Calculated properties

r2SCAN meta-GGA gives interstitial oxygen near the interface between amorphous ZrO₂ and the underlying amorphous Al₂O₃ (host a-ZrO₂, depth from interface 2: 3.2 Å, bonded neighbors: 2 O at q = +2, 3 Zr at q = -2) (remark: one site in one model; the glass itself may hold the carrier; its depth differs with its charge; the same calculation in HSE06 missed its lab check) a thermodynamic transition level ε(+2/+1) relative to the valence band maximum of amorphous ZrO₂ of 0.30 eV.